Computed values

r²SCAN run on Al2Y6C (space group Fm-3m, #225), (111)-oriented surface, 22.1 Å thick layer finished: average distance from each atom to its closest neighbor = 2.611 Å, vertical distance between the film's topmost and bottommost nuclei = 19.75 Å, min. internuclear distance = 2.366 Å
GGA-PBEsol run on Fe2C, film, in (010) orientation,, about 10 Å thick, with nickel in place of the outermost iron finished: average distance from each atom to its closest neighbor = 1.873 Å, thickness between the outermost atoms = 9.031 Å, nearest-neighbor distance between a substituted site and the rest of the film = 1.847 Å
GGA-PBEsol run on ordered In0.2Ga0.8P (space group R3m, #160), (11-20)-oriented surface, 7.8 Å thick layer finished: average distance from each atom to its closest neighbor = 2.351 Å, vertical distance between the film's topmost and bottommost nuclei = 6.840 Å, min. internuclear distance = 2.319 Å
r2SCAN+D3(BJ) run on VHf4S8Se2 (space group Cm, #8), two-dimensional structure, number of layers: 2 finished: average distance from each atom to its closest neighbor = 2.494 Å, thickness between the outermost atoms = 9.083 Å, average spacing between neighboring layers = 5.937 Å
r²SCAN run on Ni8PtCo4 (space group C2/m, #12), (001)-oriented surface, 10.2 Å thick layer finished: average distance from each atom to its closest neighbor = 2.406 Å, vertical distance between the film's topmost and bottommost nuclei = 9.260 Å, min. internuclear distance = 2.339 Å
r²SCAN run on NiSb2 (space group Pa-3, #205), (001)-oriented surface, 9.3 Å thick layer finished: average distance from each atom to its closest neighbor = 2.529 Å, vertical distance between the film's topmost and bottommost nuclei = 7.774 Å, min. internuclear distance = 2.491 Å
GGA-PBEsol run on Al2InP2As, film, in (100) orientation,, ≈8-Å-thick layer with the outermost As substituted by Sb, indices in the ordered crystal's lattice basis finished: average distance from each atom to its closest neighbor = 2.411 Å, thickness between the outermost atoms = 7.198 Å, nearest-neighbor distance between a substituted site and the rest of the film = 2.585 Å
r²SCAN run on Mo2WTa3 (space group P4/mmm, #123), (110)-oriented surface, 6.8 Å thick layer finished: average distance from each atom to its closest neighbor = 2.753 Å, vertical distance between the film's topmost and bottommost nuclei = 4.511 Å, min. internuclear distance = 2.736 Å
r²SCAN run on ZnNb4Ti4 (space group I4/mmm, #139), (100)-oriented surface, 14.0 Å thick layer finished: average distance from each atom to its closest neighbor = 2.755 Å, vertical distance between the film's topmost and bottommost nuclei = 12.41 Å, min. internuclear distance = 2.718 Å
r²SCAN run on Al2Ti2Hf (space group P4/mbm, #127), (100)-oriented surface, 11.1 Å thick layer finished: average distance from each atom to its closest neighbor = 2.691 Å, vertical distance between the film's topmost and bottommost nuclei = 9.793 Å, min. internuclear distance = 2.590 Å
r²SCAN run on RuAsTe (space group P2_1/c, #14), (001)-oriented surface, 5.9 Å thick layer finished: average distance from each atom to its closest neighbor = 2.432 Å, vertical distance between the film's topmost and bottommost nuclei = 4.107 Å, min. internuclear distance = 2.355 Å
HSE run on CdK2Cs2P2 (space group R-3m, #166), (11-20)-oriented surface, 8.6 Å thick layer finished: average distance from each atom to its closest neighbor = 2.960 Å, vertical distance between the film's topmost and bottommost nuclei = 6.497 Å, min. internuclear distance = 2.397 Å
GGA-PBEsol run on PtGdP (space group P-6m2, #187), (11-20)-oriented surface, 8.2 Å thick layer finished: average distance from each atom to its closest neighbor = 2.525 Å, vertical distance between the film's topmost and bottommost nuclei = 6.240 Å, min. internuclear distance = 2.322 Å
HSE run on NbGaO4 (space group I4_1md, #109), (110)-oriented surface, 4.6 Å thick layer finished: average distance from each atom to its closest neighbor = 1.842 Å, vertical distance between the film's topmost and bottommost nuclei = 4.271 Å, min. internuclear distance = 1.817 Å
r²SCAN run on Zn4Ag (space group Immm, #71), (001)-oriented surface, 13.6 Å thick layer finished: average distance from each atom to its closest neighbor = 2.659 Å, vertical distance between the film's topmost and bottommost nuclei = 12.37 Å, min. internuclear distance = 2.595 Å
GGA-PBEsol run on In2Te (space group C2/m, #12), (001)-oriented surface, 12.4 Å thick layer finished: average distance from each atom to its closest neighbor = 3.008 Å, vertical distance between the film's topmost and bottommost nuclei = 10.06 Å, min. internuclear distance = 2.880 Å
HSE run on Rb2CdF4 (space group I4/mmm), (001) surface, 6.9 Å film finished: average distance from each atom to its closest neighbor = 2.438 Å, vertical distance between the film's topmost and bottommost nuclei = 4.393 Å, min. internuclear distance = 2.197 Å
r²SCAN run on PdRuLa2 (space group Fm-3m, #225), (110)-oriented surface, 10.1 Å thick layer finished: average distance from each atom to its closest neighbor = 2.712 Å, vertical distance between the film's topmost and bottommost nuclei = 7.770 Å, min. internuclear distance = 2.565 Å
r²SCAN run on Zn3Cu2Ni (space group P-3m1, #164), (10-10)-oriented surface, 7.1 Å thick layer finished: average distance from each atom to its closest neighbor = 2.446 Å, vertical distance between the film's topmost and bottommost nuclei = 5.543 Å, min. internuclear distance = 2.404 Å
r²SCAN run on Zr2PdAl3 (space group P63/mmc), (10-10) surface, 9.2 Å film finished: average distance from each atom to its closest neighbor = 2.723 Å, vertical distance between the film's topmost and bottommost nuclei = 7.886 Å, min. internuclear distance = 2.524 Å
r²SCAN run on TiAuZn2 (space group F-43m), (110) surface, 11.0 Å film finished: average distance from each atom to its closest neighbor = 2.629 Å, vertical distance between the film's topmost and bottommost nuclei = 9.822 Å, min. internuclear distance = 2.613 Å
GGA-PBEsol run on NiPdP, film, in (100) orientation,, ≈14-Å-thick layer with the outermost Ni substituted by Co, indices in the ordered crystal's lattice basis finished: average distance from each atom to its closest neighbor = 2.245 Å, thickness between the outermost atoms = 12.67 Å, nearest-neighbor distance between a substituted site and the rest of the film = 2.146 Å
r²SCAN run on NiRu4Hf5 (space group P4/mmm, #123), (110)-oriented surface, 4.5 Å thick layer finished: average distance from each atom to its closest neighbor = 2.596 Å, vertical distance between the film's topmost and bottommost nuclei = 2.246 Å, min. internuclear distance = 2.530 Å
r²SCAN run on MoNb7 (space group I4/mmm, #139), (100)-oriented surface, 6.9 Å thick layer finished: average distance from each atom to its closest neighbor = 2.787 Å, vertical distance between the film's topmost and bottommost nuclei = 4.596 Å, min. internuclear distance = 2.734 Å